First-principles data

GGA-PBEsol predicts that MgZrHg6 (P-6m2) has a calculated energy gap of 0.00 eV.

HSE gives HfO₆SiZr (No. 156) a calculated energy gap of 3.87 eV.